PBEsol on HSE06 geometries predicts that substitutional platinum paired with substitutional carbon in diamond cubic Si [#227] (charge -1, spin 1/2, about Cs symmetry, nucleus: Si with 4 Si at 2.35 to 2.37 Å, 3.8 Å from the atom with the most spin, mean of 2 alike) has a N↑ − N↓ in the atom's Voronoi cell of 0.029 electrons.